Calculated properties

rev-vdW-DF2 run on 3R-WS2 [R3m], -2.4% biaxial strain in the (0001) plane finished: strain along the (0001) plane normal = 1.435 %
mBEEF run on CuP [Cmcm] finished: V/N = 14.8 A^3/atom
HISS run on MoP₂ (molybdenum diphosphide) [C2/m, #12] finished: V/N = 14.1 A^3/atom
MACE-MPA-0 (machine-learned potential) run on Ga₂Ir₂La [I4/mmm, #139] finished: single-crystal elastic constant C44 = 46.50 GPa, isotropic Poisson ratio (VRH) = 0.310, longitudinal sound speed in the polycrystalline material = 3.830 km s⁻¹, polycrystalline shear wave velocity = 2.009 km s⁻¹, elastic-constant Debye temperature T_D = 249.6 K